Computed values

According to HSE06, a vacancy–magnesium defect pair (VZn–MgZn) in ZnO (charge 0, spin 1, about C1 symmetry, nucleus: Zn with 4 O at 1.94 to 2.01 Å, 2.01 Å from the atom with the most spin) has a quadrupole coupling eQVzz/h of ⁶⁷Zn of 17.7 MHz, a field-gradient asymmetry η of 0.32, a net spin on the atom (in its Voronoi cell) of 0.005 electrons, a net s spin on the atom (in its PAW sphere) of -0.005 electrons, a net p spin on the atom (in its PAW sphere) of -0.006 electrons and a net d spin on the atom (in its PAW sphere) of 0.016 electrons.
At the PBEsol on HSE06 geometries level, Zn on In's site in InGaZnO4 [P2/m] (Ga and Zn ordered in rows, charge +1, spin 1, on the In site with 6 O at a mean 2.19 Å, about Cs symmetry, nucleus: Zn with 4 O at 1.95 to 2.06 Å, 2.06 Å from the atom with the most spin, mean of 2 alike) shows a quadrupole coupling eQVzz/h of ⁶⁷Zn of 15.3 MHz and a net spin on the atom (in its Voronoi cell) of 0.040 electrons.